Simulation summary

We ran optB88-vdW on CaScPt₂Ga₂ (112̄0) (P3̄m1, No. 164) (d_slab = 8.7 Å) and found that its mean density of states in a window of roughly ±0.2 eV centred on EF is 0.708 states/eV per atom.
We ran DFT-PBEsol on a neutral Ge-on-W antisite (next to 3 Ge and 7 Si) in W₃GeSi₅ (Fmm2, No. 42) (27-atom supercell, referenced to the pure elements) and found that its formation enthalpy is 4.6 eV.
When Ag6SnSb (P4/mmm) is calculated with DFT (r2SCAN), the lattice parameter along the a axis is 4.238 Å and the unit-cell parameter c is 8.497 Å.
When ScZrRh₂ (Fm3̄m, No. 225) is calculated with PET-OMat-S (machine-learned potential) (remark: without LO-TO splitting), the highest optical phonon frequency at Γ is 235 cm⁻¹.
When a neutral Cr vacancy (8-fold site) in Mo₄Cr₅ (I4/mmm, No. 139) (27-atom supercell, Mo-rich conditions) is calculated with DFT (r2SCAN), the formation enthalpy is 3.3 eV.
We ran optB88-vdW on HfAuN (100) (I4/mmm, No. 139) (d_slab = 5.8 Å) (remark: doubtful) and found that its mean density of states in a window of roughly ±0.2 eV centred on EF is 0.184 states/eV per atom.
We ran hybrid DFT (HSE06) on Sr₃SiCl₂ (100) (Immm, No. 71) (d_slab = 12.2 Å) and found that its E_vac − E_VBM is 2.6 eV.
We ran DFT-PBEsol on Hf₃SiC (Cmcm, No. 63) and found that its enthalpy of formation is -0.9 eV atom⁻¹.
We ran hybrid DFT (HSE06) on the (010) surface of TaWMo2 (Imm2) (9.0 Å film) (remark: doubtful: it includes the strain energy of another functional's geometry) and found that its γ_surf is 3.3 J/m².
We ran r²SCAN+rVV10 on Zr at the Pt position in sudovikovite (PtSe₂) (substituted fraction x = 1/9) (remark: doubtful: it includes the strain energy of another functional's geometry) and found that its substitutional energy is -2.4 eV.
We ran optPBE-vdW on vanadium at the Si position in CdI2-type SiS₂ (P3̄m1, No. 164) (substituted fraction x = 1/9) and found that its theoretical electronic gap between occupied and empty levels is 0.000 eV.
We ran mBEEF on Zr₅In (P6̄2m, No. 189) and found that its mean density of states in a window of roughly ±0.4 eV centred on EF is 0.962 states/eV per atom.
When HfTi₄C₂N₃ (C2/m, No. 12) is calculated with PET-OMAD-S (machine-learned potential), the frequency of the lowest Γ-point optical mode (negative values denote imaginary frequencies) is 190.8 cm⁻¹.
We ran DFT-PBEsol on Hf at the Fe position in FeAl (Pm3̄m, No. 221) (substituted fraction x = 1/16) and found that its substitutional energy is 1.2 eV.
We ran HSE12s on the (11-20) surface of PtCoGe (P3m1) (8.1 Å film) and found that its mean density of states in a window of roughly ±0.2 eV centred on EF is 0.304 states/eV per atom, its spin polarization P close to the Fermi level is -22.79 % and its highest spin moment of any atom is 2.440 μB.
When the (110) surface of PbCO2Cl (C2/m) (4.1 Å film) is calculated with hybrid DFT (HSE06), the γ_surf is 0.1 J/m².